bare Cu(100), surface Cu atom (bonded to 8 Cu, and to O of the adsorbate; 0.1 Å above the adsorbate-free surface's top heavy atom; one of 2 alike) beside intact adsorbed iPrOH, coverage 0.99 per nm² by r2SCAN on r2SCAN+rVV10 geometries -> initial-state Bader charge of Cu (no core hole) 0.12 e, final-state Bader charge of Cu, including the core-hole charge 0.60 e
amorphous In-Ga-Zn oxide (In:Ga:Zn = 3:2:1), O atom (bonded to 2 In and 2 Zn; 3.62 Å from the defect) at interstitial H (charge +1; as a hydroxyl; nearest metals In at 2.4 Å, In at 2.6 Å, Ga at 3.0 Å, In at 3.1 Å and In at 3.3 Å) by LAK on r2SCAN geometries (remark: such values missed their lab check; a learned potential made the glass; the sign means little, as η is near 1) -> ¹⁷O quadrupole coupling C_Q (eQV_zz/h) 1.44 MHz
rearranged F,NH-containing a-Si3N4 surface after adsorption of 3.4 HF molecules per nm², 1.16 nm² cell by HSE06//r2SCAN+rVV10 (remark: a rebuilt layer, which a real surface needn't reach; one patch of a glass that a learned potential made) -> E_v of the slab's upper half relative to E_vac -7.11 eV, LUMO level of the upper half of the slab relative to vacuum -1.17 eV
zinc-blende GaP (space group F-43m), vacancy of Ga next to interstitial H, charge -2 by r2SCAN (remark: such values missed their lab check, which had only other elements; one k-point can split like atoms by about 0.3 eV) -> P 2p XPS binding energy shift from the pristine host (initial-state approximation, one atom 2.0 Å away from the defect center) -0.35 eV, P 2p core-electron binding energy shift ΔCEBE referenced to defect-free bulk (initial-state model, mean of 3 atoms at a distance of 2.4 Å from the defect centre) -1.38 eV, Ga 2p core-electron binding energy shift ΔCEBE referenced to defect-free bulk (initial-state model, mean of 3 atoms at a distance of 3.5 Å from the defect centre) -0.45 eV, Ga 2p core-electron binding energy shift ΔCEBE referenced to defect-free bulk (initial-state model, mean of 6 atoms at a distance of 3.8 Å from the defect centre) -0.74 eV, Ga 2p core-electron binding energy shift ΔCEBE referenced to defect-free bulk (initial-state model, mean of 3 atoms at a distance of 4.2 Å from the defect centre) -0.73 eV
(101) surface of α-cristobalite SiO2 with 4.9 Q³ silanols/nm², band of the skeletal bend at CH bonded to two C and O (mixed with the skeletal bend at Hf bonded to five O; rock of CH3 bonded to C; the higher in wavenumber of 2 such; 4 modes per cell) at the reacting site after the step O-H* + Hf(OiPr)4 → O-Hf(OiPr)3* + iPrOH, 1.6 nm² cell by PBEsol (remark: not checked against measurements; another conformer than in r2SCAN+rVV10; the product may have lower forms; rough, from few k-points) -> integrated IR absorption intensity per cell, summed over both in-plane polarisations 55 km/mol
the gas-phase oxidative addition Ru(cod)(CO)2 + CH3CH2I → Ru(C2H5)(cod)I(CO)2, cod: 1,5-cyclooctadiene by ωB97X-D3(BJ) -> C–I distance in the product (broken bond) 3.31 Å, product Mayer bond order for the broken carbon–iodine bond 0.00, length of the newly formed Ru–C bond in the product 2.14 Å, Ru–C Mayer bond order in the product (new bond) 0.92, length of the newly formed Ru–I bond in the product 2.74 Å, Ru–I Mayer bond order in the product (new bond) 0.80
interstitial O near the HfO2/Si(001) interface, 0.9 Å into the Si from interface 2, the lower (001) face of Si against HfO2, bonded to 2 Si at charge 0, bonded to 2 Si at charge -2, Fermi level at the VBM of Si, against O2 molecules by HSE06 (remark: one site in one model; the defect moves or rebonds away from this site; not checked against measurements) -> E^f (q = -2) -0.41 eV
H/Si0.5Ge0.5(100)-(2×1) with 1 H on every dimer atom, reaction Si-H* + MgCp2 → Si-Mg(C5H5)* + CpH (ligand exchange on a hydrogen-ended surface), 1.22 nm² cell by r2SCAN+rVV10 (remark: one random arrangement of the alloy) -> zero-point energy correction to the activation energy from the adsorbed state -0.07 eV, ZPE correction to the apparent activation barrier, measured from the separated reactants -0.07 eV, zero-point vibrational energy (ZPVE) correction to the adsorption energy of the reactant before it reacts 0.00 eV, zero-point vibrational contribution to the energy of reaction, from isolated reactants to isolated products 0.05 eV
ferroelectric orthorhombic HfO2, C_O-Sc_Hf, in its lowest form at each charge by DD-r2SCAN (remark: not checked against measurements) -> algebraically smallest eigenvalue of P_ij, the elastic dipole tensor, in the -1 charge state with E_F at the valence-band edge (positive if the crystal expands) -1.4 eV, intermediate principal double-force moment of the defect (elastic dipole, positive = expansive), charge -1, Fermi level at the top of the valence band 15.2 eV, largest principal value of the elastic dipole tensor in charge state -1 with the Fermi level at the VBM (positive for lattice expansion) 17.8 eV
cleavage of the Si–O bond by HF in water for the Si(OH)2F-OSi(OH)3 cluster model of SiO2, 4 further explicit waters, etchant at 1 mol/L, associative path by ωB97M-V/C-PCM//B3LYP-D4 (remark: this method missed its lab check) -> overall free-energy barrier ΔG‡ (25 °C, largest climb from the reactants or any earlier minimum) 50.3 kJ mol⁻¹, log10 k (Eyring, per bond, k in s⁻¹, 25 °C, 1 M etchant) 4.0
4H-SiC, Cl_C-Ga_Si, 4H polytype, charge +2, on the C site with 4 Si at 1.89 Å and the Si site with 4 C at 1.89 to 1.90 Å, atom: Cl with 3 Si at 2.25 to 2.32 Å and 1 Ga at 2.37 Å, part of the defect by PBEsol ΔSCF on r2SCAN geometries (remark: such values missed their lab check, which had only other elements) -> Cl 2p binding energy minus that of chlorine substituting for carbon in charge state +3 -0.52 eV
ZnInGaO4 (space group R3m), point defect Ce_Ga, ordered model, charge +1, no free-carrier scattering, averaged over directions by r2SCAN + T-matrix and Boltzmann transport (remark: this method missed its lab check on dopants that give free carriers; the defect's scattering is probably a little low; the real, disordered material conducts heat much less well) -> n_defect for a 10% reduction in κ_L at room temperature 3e+19 cm^-3, n_defect for a 50% reduction in κ_L at room temperature 7.6e+20 cm^-3
wurtzite GaN (space group P63mc), Os on Ga's site, charge 0, spin 1/2, about Cs symmetry, nucleus: Ga with 4 N at 1.93 to 1.95 Å, 3.13 Å from the atom with the most spin, mean of 2 alike by DD-PBE0 on HSE06 geometries (remark: the isotropic part lacks core polarization) -> ⁶⁹Ga isotropic hyperfine coupling -34.5 MHz, anisotropic part (A∥ − a_iso)/2 of the ⁶⁹Ga hyperfine interaction 3.12 MHz
Si-terminated bare CoSi2(111) surface (outermost trilayer Si-Co-Si), Cl atom (in Cl5W; bonded to W, and to Si of the surface; one of 2 alike) of reacted WCl6 (split into Cl5W (on Co and Si) and Cl (on Si)), coverage 0.91 per nm² by r2SCAN ΔSCF on r2SCAN+rVV10 geometries (remark: its lab check passed, but had no case like this; other products may be lower) -> binding energy of the Cl 2p3/2 photoemission line (zero at the Fermi level, calibrated using one measured line) 198.93 eV
bimolecular gas-phase exchange InCl3 + BBr3 → InBrCl2 + BBr2Cl by ωB97X-D3(BJ) -> newly formed In–Br bond distance in product 1 2.41 Å, Mayer bond index for the In-Br bond formed in the first product 1.08, Hirshfeld charge q(In) in the first product 0.63 e, r(B–Cl) for the bond formed in the second product 1.73 Å, Mayer bond order of the second product's new boron–chlorine bond 1.36, B Hirshfeld charge (product 2) 0.11 e
reaction Rh(EtCp)(CO)2* → Rh(CO)2* + (EtCp)* on Rh(111) precovered with 1.3 (EtCp) per nm², 1.57 nm² cell by harmonic transition-state theory on rev-vdW-DF2 (remark: this method missed its lab check on clean surfaces' barriers; only an estimate, as no saddle converged; may be too fast, as any rise to the separated fragments isn't counted) -> log10(k_f/s⁻¹) at 200 °C 2.7, log10(k_f/s⁻¹) at 300 °C 4.4, log10(k_f/s⁻¹) at 400 °C 5.6, log₁₀ of the reaction probability per gas-surface collision at 300 °C, without blocking by the layer 0.0